- Cd(IO3)2 (cadmium(II) iodate) (P21): DFT-PBEsol high-frequency dielectric constant ε_∞ 4.37, lowest zone-centre optical mode frequency 55 cm⁻¹, top of the phonon spectrum at Γ with the LO–TO correction applied 783 cm⁻¹, mean wavenumber of the polar vibrational modes 150 cm⁻¹
- CeNBr (P4/nmm): DFT-r2SCAN high-frequency dielectric constant ε_∞ 7.76
- orthorhombic tin difluoride: DFT-r2SCAN high-frequency dielectric constant ε_∞ 3.24, lowest zone-centre optical mode frequency 37 cm⁻¹, top of the phonon spectrum at Γ with the LO–TO correction applied 511 cm⁻¹, mean wavenumber of the polar vibrational modes 75 cm⁻¹
- LiCdInO3 (C2/c): DFT-r2SCAN high-frequency dielectric constant ε_∞ 4.53, wavenumber of the softest optical phonon 111 cm⁻¹, top of the phonon spectrum at Γ with the LO–TO correction applied 592 cm⁻¹, frequency of Li vibrating in phase with its periodic images 285 cm⁻¹